{"formula": "TaPt₂", "sg": "I4/mmm", "case": "(110) face, d_slab = 7.2 Å", "xc": "HSE03+SOC", "DOS near E_F (about ±0.2 eV) [states/eV per atom]": 0.501}
{"formula": "RhGaSb", "sg": "F-43m", "case": "(110) surface, 6.5 Å film", "xc": "EV93", "DOS near E_F (about ±0.2 eV) [states/eV per atom]": 0.715}
{"formula": "Ba₃Pd₂Cu₂", "sg": "C2/m", "xc": "DFT (PBEsol)", "DOS near E_F (about ±0.2 eV) [states/eV per atom]": 0.430, "shear modulus (VRH average) [GPa]": 16.72, "polycrystalline Young's modulus (Hill) [GPa]": 43.53, "isotropic Poisson ratio (VRH)": 0.301, "aggregate compressional wave velocity V_P [km s⁻¹]": 2.974, "polycrystalline transverse sound velocity [km s⁻¹]": 1.585}
{"formula": "Ca₃Mg₃In₂Ga", "sg": "P-62m", "case": "(10-10) face, d_slab = 13.7 Å", "xc": "DFT (PBEsol)", "remark": "doubtful", "DOS near E_F (about ±0.2 eV) [states/eV per atom]": 0.599}
{"formula": "La2AuZnSi2", "sg": "P-6m2", "xc": "r2SCAN+SOC", "DOS near E_F (about ±0.2 eV) [states/eV per atom]": 0.732}
{"formula": "Mg₂Ga", "sg": "P6₃/mmc", "case": "(10-10) face, d_slab = 10.8 Å", "xc": "v2-sregTM", "remark": "doubtful", "DOS near E_F (about ±0.2 eV) [states/eV per atom]": 0.335}
{"formula": "Ta₂Mo₃", "sg": "P4/mmm", "case": "(110) face, d_slab = 9.0 Å", "xc": "r2SCAN+SOC", "remark": "doubtful", "DOS near E_F (about ±0.2 eV) [states/eV per atom]": 0.672}
{"formula": "Y₂ZnGa₃", "sg": "P3m1", "case": "(11-20) face, d_slab = 8.7 Å", "xc": "HSE06 hybrid DFT", "DOS near E_F (about ±0.2 eV) [states/eV per atom]": 0.298}
{"formula": "V₉W", "sg": "P2₁/m", "case": "(100) face, d_slab = 14.0 Å", "xc": "r2SCAN+SOC", "DOS near E_F (about ±0.2 eV) [states/eV per atom]": 1.323}
{"formula": "AgZnGa", "sg": "P3m1", "case": "(11-20) face, d_slab = 8.8 Å", "xc": "HSE06 hybrid DFT", "DOS near E_F (about ±0.2 eV) [states/eV per atom]": 0.247}
{"formula": "SrPtAuSn2", "case": "(100) film, about 9 Å thick (on the ordered crystal's own axes), with Ge for the outermost Sn", "xc": "DFT (PBEsol)", "remark": "doubtful", "DOS near E_F (about ±0.2 eV) [states/eV per atom]": 0.542}
{"formula": "ScZr₅Ru₄", "sg": "P4/mmm", "xc": "DFT (PBEsol)", "DOS near E_F (about ±0.2 eV) [states/eV per atom]": 0.829, "shear modulus (VRH average) [GPa]": 63.22, "polycrystalline Young's modulus (Hill) [GPa]": 165.6, "C11 [GPa]": 280.3, "C12 [GPa]": 99.53, "C13 [GPa]": 90.41}
{"formula": "ScAuZnAl", "sg": "F-43m", "case": "(110) face, d_slab = 4.5 Å", "xc": "optB88-vdW", "DOS near E_F (about ±0.2 eV) [states/eV per atom]": 0.898}
{"formula": "YMn₂GeSi", "sg": "I4mm", "case": "(100) face, d_slab = 3.9 Å", "xc": "r2SCAN meta-GGA", "remark": "doubtful", "DOS near E_F (about ±0.2 eV) [states/eV per atom]": 0.572}
{"formula": "Pt₃AgCu₈", "sg": "C2/m", "case": "(001) face, d_slab = 12.8 Å", "xc": "DFT (PBEsol)", "remark": "doubtful", "DOS near E_F (about ±0.2 eV) [states/eV per atom]": 0.373}
{"formula": "Ca₂Pt₂In", "sg": "C2/c", "case": "(100) face, d_slab = 19.3 Å", "xc": "HSE06 hybrid DFT", "DOS near E_F (about ±0.2 eV) [states/eV per atom]": 0.345}
{"formula": "Ta₃Mo₂", "sg": "I4/mmm", "case": "(110) face, d_slab = 6.8 Å", "xc": "DFT (PBEsol)", "DOS near E_F (about ±0.2 eV) [states/eV per atom]": 0.920}
{"formula": "PtAg₃", "sg": "R-3m", "xc": "HISS", "DOS near E_F (about ±0.2 eV) [states/eV per atom]": 0.261, "average band velocity magnitude at E_F [10⁵ m/s]": 12.48}
{"formula": "Y3PdAg2", "sg": "P4/mmm", "case": "(110) surface, 5.0 Å film", "xc": "optB86b-vdW", "DOS near E_F (about ±0.2 eV) [states/eV per atom]": 0.994}
{"formula": "SrCu", "sg": "R-3m", "xc": "r2SCAN+SOC", "DOS near E_F (about ±0.2 eV) [states/eV per atom]": 0.544}
{"formula": "IrAl3", "sg": "P42/mnm", "case": "(100) surface, 6.5 Å film", "xc": "r2SCAN+D3(BJ)", "DOS near E_F (about ±0.2 eV) [states/eV per atom]": 0.393}
{"formula": "Ti₂WAl", "sg": "P4/mmm", "case": "(110) face, d_slab = 6.8 Å", "xc": "DFT-LDA", "DOS near E_F (about ±0.2 eV) [states/eV per atom]": 1.264}
{"formula": "Ru₂Ni₂Cu", "sg": "I4/mmm", "case": "(110) face, d_slab = 5.5 Å", "xc": "r2SCAN meta-GGA", "DOS near E_F (about ±0.2 eV) [states/eV per atom]": 1.053}
{"formula": "Mg₂Rh", "sg": "Cmcm", "xc": "HSE06 hybrid DFT", "DOS near E_F (about ±0.2 eV) [states/eV per atom]": 0.231}